Computed values

Compound, Method, Remark, Formation energy when neutral (from diamond-structure Si and α-S) [eV]
Si_S point defect in suspended monolayer 2H-MoS2, rev-vdW-DF2, not checked against measurements, 3.55